Within LAK on r2SCAN geometries, β-Ga2O3 (C2/m) with Ta on 2.5% of the Ga sites (9.5×10²⁰ cm⁻³) (periodic array of neutral dopants, site beside 6 O, at the undoped r2SCAN lattice, site symmetry m, no spin-orbit coupling) (remark: not checked against measurements) is found to have a centroid of the second-lowest majority-spin Ta d band in the conduction band, measured from the valence band maximum of 4.91 eV, a lower edge of the second-lowest majority-spin Ta d resonance in the conduction band relative to the valence band maximum of 4.83 eV, a top of the second-lowest majority-spin Ta d level in the conduction band above the valence band edge of 5.03 eV, a filling of the second-lowest majority-channel Ta d resonance in the conduction band of 0.0 % and a Ta character of the second-lowest majority-spin Ta d resonance in the conduction band of 72 %.
Within r2SCAN ΔSCF on r2SCAN+rVV10 geometries, an N atom (in H3N2; bonded to H and N, and to 2 Ag of the surface) of the adsorbed product of the step N2H4 → NHNH2* + H* (N2H4 dissociates at a bond to H) on bare Ag(111) (coverage 0.87 per nm²) (remark: not checked against measurements; the product may have lower forms) is found to have a N 1s CLS (reference: N bonded to 2 H and N in N₂H₄ gas, adsorbate-free surface WF added) of -3.60 eV, a N 1s core-level shift in the initial-state approximation (referenced to N bonded to 2 H and N in gas-phase N₂H₄, with the pre-adsorption work function added) of 0.56 eV and a final-state contribution ΔE_final to the N 1s BE shift from N bonded to 2 H and N in gaseous N₂H₄ (vacuum-referenced by adding the adsorbate-free surface's work function) of -4.16 eV.
Within rev-vdW-DF2, the band of the O-H stretch of OH bonded to Ga and In (one mode per cell) at the reacting site before the step O-H* + SiH3(NiPr2) → O-SiH3* + HNiPr2 on amorphous InGaZnO₄ surface model (OH coverage = 6.9 nm⁻²) (1.2 nm² cell) (remark: not checked against measurements; one small patch, and a learned potential made the glass) is found to have an IR intensity per cell with the field normal to the surface of 11 km/mol.
Hf solute in palladium silicide (Pd₂Si) [P6̄2m] (rich limits set by the pure elements or spontaneous vacancies, ignoring other compounds) was studied in PBEsol on r2SCAN geometries (remark: the same calculation in r2SCAN missed its lab check; this route is in doubt), where its equilibrium Ea for Pd-vacancy-assisted diffusion from the ground-state site, Pd-rich equals 4.75 eV and its activation energy for Pd-vacancy-mediated diffusion at equilibrium under Si-rich conditions, referenced to the most stable site equals 2.04 eV.
adsorbed Si₃H₈ reacting with adsorbed Br to give adsorbed SiH₃SiH₂SiH₂ plus adsorbed HBr on the Si-terminated (101̄2) surface of NbSi₂ precovered with 6.5 Br per nm² (1.53 nm² cell) was studied in harmonic transition-state theory on rev-vdW-DF2 (remark: this method missed its lab check on clean surfaces' barriers; the surface itself rearranges; an adsorbed state may be short-lived; the layer rearranges into a higher form than its reference, and a lower one may exist; only an estimate, as no saddle converged), where its log10 of the forward reaction rate per site in s⁻¹ at unit coverages and 200 °C equals -9.6, its log10 of the forward reaction rate per site in s⁻¹ at unit coverages and 300 °C equals -5.9, its log10 of the forward reaction rate per site in s⁻¹ at unit coverages and 400 °C equals -3.3 and its lg(k_rev/s⁻¹) at 300 °C, site-normalised, unit coverages equals -1.2.
An O atom (bonded to 1 In and 2 Ga; 3.72 Å from the defect) (the higher in shift of 2 such) at interstitial H (charge -1; as a hydroxyl; nearest metals In at 2.4 Å, Ga at 2.6 Å, In at 2.8 Å, Ga at 3.1 Å and Ga at 3.3 Å) in amorphous In-Ga-O with In:Ga = 1:1 was studied in r2SCAN (remark: not checked against measurements; a learned potential made the glass; metals trap two of the electrons, and in HSE06 such forms are almost never as stable as charge +1; without the cell's charged background, about 0.2 eV higher per unit of positive charge; with the core hole its sign may differ), where its O 1s XPS binding energy shift (initial-state approximation) referenced to the mean of all O sites in the defect-free film equals 0.33 eV and its defect-induced initial-state shift in the O 1s binding energy of the same atom equals 0.09 eV.
Within RPBE//rev-vdW-DF2, Al(CH₃)₂* on Al/Ni-terminated NiAl(110) bearing 1.2 pre-adsorbed 1,4-diisopropyl-1,4-diazabutadiene (iPr-dad) molecules per nm² (1.64 nm² cell, iPr-dad: 1,4-diisopropyl-1,4-diazabutadiene) (remark: the same calculation in rev-vdW-DF2 missed its lab check on clean surfaces; the clean surface's cell may differ in width) is found to have a shift in adsorption energy vs. the clean surface (positive if weaker) of 0.35 eV.
A surface N atom (bonded to H and 2 Si; 0.1 Å below the adsorbate-free surface's top heavy atom) beside reacted HBr (split into Br (on Si) and H (on N)) on bare (101̄0) face of beta-Si₃N₄ (coverage 0.76 per nm²) was studied in r2SCAN+rVV10 (remark: other products may be lower), where its N-H bond distance equals 1.02 Å, its shortest N-Si bond distance equals 1.69 Å and its maximum N–Si bond length equals 1.70 Å.